Calculated properties

Calculations on Rh thermal ALD on Rh(100) with Rh(CH2CHCH2)3 as the precursor and O3 as the co-reactant (doses: 10 Pa for 2 s then 100 Pa for 10 s, with 5 s purges) with a mean-field microkinetic model on r²SCAN+rVV10//rev-vdW-DF2 (worse than guessing on published processes) (remark: this model missed its lab check; the precursor already loosens a ligand as it lands; the model has no sink for the precursor's carbon, so any that stays limits growth; no sign that the precursor is stable; saturation is unsure, as dense layers rebuild the surface) yield a maximum ALD window temperature in a 50–400 °C scan of 400 °C.